Calculated properties

Q: What does r2SCAN+rVV10 give for C2/m alumina(100) on Pm-3m strontium titanate (110), lattice match 2?
A: The W_sep is 0.936 J m⁻², the shortest interatomic distance across the interface is 1.88 angstrom and the interface dipole potential is 1.17 eV.